Computed values

orthorhombic antimony selenoiodide (SbSeI) (Pnma), holes by r²SCAN+SOC (remark: The undoped crystal's own electrons and holes change the coefficient by 10 μV/K or more up to 10¹⁸ per cm³ at 900 K, and the second set's often at heavier doping and lower temperature too. Those values hang on the gap, and on giving electrons and holes the same relaxation time. r2SCAN usually makes a gap too narrow. HSE06 gives these bands a gap of 1.81 eV) → 900 K Seebeck coefficient when doped to 1e+18 carriers per cubic centimeter 779 μV/K, 900 K Seebeck coefficient when doped to 1e+19 carriers per cubic centimeter 590 μV/K, 900 K Seebeck coefficient when doped to 1e+20 carriers per cubic centimeter 392 μV/K, 900 K Seebeck coefficient when doped to 1e+21 carriers per cubic centimeter 196 μV/K
monoclinic TaNdSr2O6 (P21/c), holes by r²SCAN+SOC (remark: The holes are so heavy that they may hop rather than move in bands, which the calculation assumes) → 900 K Seebeck coefficient when doped to 1e+18 carriers per cubic centimeter 876 μV/K, 900 K Seebeck coefficient when doped to 1e+19 carriers per cubic centimeter 677 μV/K, 900 K Seebeck coefficient when doped to 1e+20 carriers per cubic centimeter 479 μV/K, 900 K Seebeck coefficient when doped to 1e+21 carriers per cubic centimeter 280 μV/K
monoclinic GaAl2P3O12 (C2), holes by HSE06+SOC (remark: The holes are so heavy that they may hop rather than move in bands, which the calculation assumes) → 900 K Seebeck coefficient when doped to 1e+18 carriers per cubic centimeter 874 μV/K, 900 K Seebeck coefficient when doped to 1e+19 carriers per cubic centimeter 675 μV/K, 900 K Seebeck coefficient when doped to 1e+20 carriers per cubic centimeter 477 μV/K, 900 K Seebeck coefficient when doped to 1e+21 carriers per cubic centimeter 279 μV/K
rhombohedral W3Sc2Ba6O18 (R-3m), electrons by HSE06+SOC → 900 K Seebeck coefficient when doped to 1e+18 carriers per cubic centimeter -778 μV/K, 900 K Seebeck coefficient when doped to 1e+19 carriers per cubic centimeter -579 μV/K, 900 K Seebeck coefficient when doped to 1e+20 carriers per cubic centimeter -380 μV/K, 900 K Seebeck coefficient when doped to 1e+21 carriers per cubic centimeter -175 μV/K
brucite magnesium hydroxide, holes by r²SCAN+SOC → 900 K Seebeck coefficient when doped to 1e+18 carriers per cubic centimeter 888 μV/K, 900 K Seebeck coefficient when doped to 1e+19 carriers per cubic centimeter 690 μV/K, 900 K Seebeck coefficient when doped to 1e+20 carriers per cubic centimeter 492 μV/K, 900 K Seebeck coefficient when doped to 1e+21 carriers per cubic centimeter 295 μV/K
Mg3CdTe4 (P-43m), holes by HSE06+SOC → 900 K Seebeck coefficient when doped to 1e+18 carriers per cubic centimeter 680 μV/K, 900 K Seebeck coefficient when doped to 1e+19 carriers per cubic centimeter 482 μV/K, 900 K Seebeck coefficient when doped to 1e+20 carriers per cubic centimeter 288 μV/K, 900 K Seebeck coefficient when doped to 1e+21 carriers per cubic centimeter 123 μV/K
wurtz-stannite ZnAg2SiS4, electrons by HSE06+SOC → 900 K Seebeck coefficient when doped to 1e+18 carriers per cubic centimeter -454 μV/K, 900 K Seebeck coefficient when doped to 1e+19 carriers per cubic centimeter -260 μV/K, 900 K Seebeck coefficient when doped to 1e+20 carriers per cubic centimeter -101 μV/K
rhombohedral LaSrAsTe (R3m), electrons by r²SCAN+SOC (remark: The undoped crystal's own electrons and holes change the coefficient by 10 μV/K or more up to 10¹⁸ per cm³ at 900 K, and the second set's often at heavier doping and lower temperature too. Those values hang on the gap, and on giving electrons and holes the same relaxation time. r2SCAN usually makes a gap too narrow. HSE06 gives these bands a gap of 1.12 eV) → 900 K Seebeck coefficient when doped to 1e+18 carriers per cubic centimeter -602 μV/K, 900 K Seebeck coefficient when doped to 1e+19 carriers per cubic centimeter -443 μV/K, 900 K Seebeck coefficient when doped to 1e+20 carriers per cubic centimeter -250 μV/K, 900 K Seebeck coefficient when doped to 1e+21 carriers per cubic centimeter -91 μV/K
wurtz-stannite CdLi2GeO4, electrons by HSE06+SOC → 900 K Seebeck coefficient when doped to 1e+18 carriers per cubic centimeter -512 μV/K, 900 K Seebeck coefficient when doped to 1e+19 carriers per cubic centimeter -316 μV/K, 900 K Seebeck coefficient when doped to 1e+20 carriers per cubic centimeter -139 μV/K
monoclinic Bi3AsS3 (P21/m), holes by r²SCAN+SOC (remark: The undoped crystal's own electrons and holes change the coefficient by 10 μV/K or more up to 10¹⁹ per cm³ at 300 K, up to 10²⁰ at 600 K and up to 10²⁰ at 900 K, and the second set's often at heavier doping and lower temperature too. Those values hang on the gap, and on giving electrons and holes the same relaxation time. r2SCAN usually makes a gap too narrow. HSE06 gives these bands a gap of 0.05 eV) → 900 K Seebeck coefficient when doped to 1e+18 carriers per cubic centimeter 7 μV/K, 900 K Seebeck coefficient when doped to 1e+19 carriers per cubic centimeter 27 μV/K, 900 K Seebeck coefficient when doped to 1e+20 carriers per cubic centimeter 143 μV/K, 900 K Seebeck coefficient when doped to 1e+21 carriers per cubic centimeter 100 μV/K
tetragonal Ga2BiS4 (P4/nnc), electrons by HSE06+SOC → 900 K Seebeck coefficient when doped to 1e+18 carriers per cubic centimeter -711 μV/K, 900 K Seebeck coefficient when doped to 1e+19 carriers per cubic centimeter -513 μV/K, 900 K Seebeck coefficient when doped to 1e+20 carriers per cubic centimeter -313 μV/K, 900 K Seebeck coefficient when doped to 1e+21 carriers per cubic centimeter -102 μV/K
tetragonal lanthanum oxyfluoride, holes by r²SCAN+SOC → 900 K Seebeck coefficient when doped to 1e+18 carriers per cubic centimeter 862 μV/K, 900 K Seebeck coefficient when doped to 1e+19 carriers per cubic centimeter 664 μV/K, 900 K Seebeck coefficient when doped to 1e+20 carriers per cubic centimeter 466 μV/K, 900 K Seebeck coefficient when doped to 1e+21 carriers per cubic centimeter 267 μV/K